First-principles data

DFT (r2SCAN) gives Co₂Si₃ (112̄0) [P3̄m1, No. 164] (non-spin-polarized) an E_vac − E_F of 5.0 eV.

r²SCAN+rVV10 gives RuTiTeO₇ [P2₁/c, No. 14] a cell volume per atom of 11 A^3/atom.

DFT (r2SCAN) gives Sn₂NiCo₃ [P2₁/m, No. 11] a site magnetic moment (max.) of 1.71 μB, a saturation magnetic polarisation J_s of 0.00 T, an absolute spin polarisation at the Fermi level of 0.00 % and a ferromagnetic stabilization energy relative to the lowest competing magnetic order of -12 meV per magnetic atom.

DFT (r2SCAN) predicts that Cd2Sc2O5 [Cm] has a formation enthalpy of -2.7 eV per atom.

DFT (r2SCAN) gives Ti₂Mn₂Ba₄O₁₁ [P4₂/mmc, No. 131] (remark: the magnetic order is undecided) a total magnetic moment per atom of 0.0 Bohr magnetons per atom.

DFT (r2SCAN) gives GaIrFe₂ [P4/mmm, No. 123] a total magnetic moment per atom of 1.5 Bohr magnetons per atom.

DFT (r2SCAN) predicts that Sn₂C [P2₁, No. 4] has a formation enthalpy of 0.1 eV per atom.

DFT (r2SCAN) gives YLaO₃ (110) [Cm, No. 8] a surface energy σ of 1.1 J/m².